Simulation summary

DFT (LDA) predicts that PbSnIn₂ (No. 119) (-2% strain applied along the [010] axis) has a cell volume per atom of 26.2 A^3/atom.
DFT (LDA) predicts that AgNb2B6 (P6/mmm) (on the lattice of MgNb2B6) has an electronic DOS in a window of about ±0.2 eV centered on the Fermi energy of 0.314 states/eV per atom.
PBEsol+U gives CdZn₂BeS₄ (No. 111) a calculated Eg (direct) of 2.209 eV.
mBEEF predicts that RuCaBa₂S₆ (No. 87) has a ΔEf of -1.34 eV per atom.